First-principles data

Calculations on Ca4Au4As3P (Cm) with DFT-HSE06 (remark: doubtful: it includes the strain energy of another functional's geometry) yield an energy of mixing from CaAuAs and CaAuP in the P63mc structure of 2.533 meV/atom.